Simulation summary

According to BLYP, TiNb4TaC3 [No. 8] has a density of states N(E) averaged over approximately EF ± 0.4 eV of 0.475 states/eV per atom. According to rev-vdW-DF2, TiZr2HfSi8 [No. 38] has a density of states N(E) averaged over approximately EF ± 0.4 eV of 0.281 states/eV per atom. At the HISS level, a neutral Xe interstitial in La3CaSe4 [No. 221] (32-atom cell) shows a density of states N(E) averaged over approximately EF ± 0.4 eV of 0.369 states/eV per atom. At the HSE06 hybrid DFT level, W replacing Mo in Cr4MoNb [No. 216] (1 in 4) shows a density of states N(E) averaged over approximately EF ± 0.4 eV of 0.879 states/eV per atom.